DD-r2SCAN gives C on Si's site next to a vacancy of O in alpha-quartz SiO2 (space group P3221) (net spin 0 μB at charge +2 and 1 μB at charge +1, in a metastable form at charge +2) (remark: one charge is never the lowest (negative U); one vibration describes it poorly; such values missed their lab check) a HR factor, q = +2, starting at the q = +1 geometry of 62, a ħω_eff, charge state q = +2, along the +2/+1 configuration coordinate of 36 meV, a HR factor, q = +1, starting at the q = +2 geometry of 57, a ħω_eff, charge state q = +1, along the +2/+1 configuration coordinate of 49 meV and an emission linewidth at 0 K for hole capture by the +1 charge state of 0.78 eV.
DFT-r2SCAN gives a H–vacancy defect pair (H(i)–V(C)) in 4H-SiC (space group P6_3mc) (hexagonal C site, spin moment 0 μB in charge state +3 and 1 μB in charge state +2, metastable in charge state +3) (remark: one charge is never the lowest (negative U); one vibration describes it poorly; such values missed their lab check) a HR factor, q = +3, starting at the q = +2 geometry of 9.7, a ħω_eff, charge state q = +3, along the +3/+2 configuration coordinate of 58 meV, a HR factor, q = +2, starting at the q = +3 geometry of 5.7 and a ħω_eff, charge state q = +2, along the +3/+2 configuration coordinate of 132 meV.